DFT results

Compound, System, Method, Remark, Electric quadrupole coupling constant C_Q of the ²H nucleus [MHz], Quadrupolar asymmetry
amorphous InGaZnO4 (cooled at 270 K/ps), "H atom (neighbours Ga at 1.58 Å (which has 3 O); nearest O at 2.64 and 2.71 Å) at an O vacancy holding one H (charge -1; as H on metal; the missing O was bonded to 2 In and 2 Ga; nearest metals Ga at 2.1 Å, In at 2.4 Å, Ga at 2.4 Å, In at 2.8 Å and In at 3.2 Å)", HSE06 on r²SCAN geometries, "such values missed their lab check, which had only other elements; a learned potential made the glass; it may ionize in a larger cell; metals trap two of the electrons, and in HSE06 such forms are almost never as stable as charge +1; includes a lasting rearrangement of the glass", 0.070, 0.09